| Crystal | System | Method | Remark | Fermi level position above the Al0.25Ga0.75N VBM where the stable charge state changes between +2 and +1 [eV] |
|---|---|---|---|---|
| O-vacancy defect near the interface between Al2O3 and Al0.25Ga0.75N(0001) | 1.1 Å into the amorphous Al2O3 from interface 2, the N face, (000-1), of Al0.25Ga0.75N against Al2O3 | r2SCAN meta-GGA | one site in one model; a metastable level in HSE06; a nearby site is lower; a lower state of another sort isn't counted; the defect moves or rebonds away from this site; a lower structure may be missing; the same calculation in HSE06 missed its lab check | 1.20 |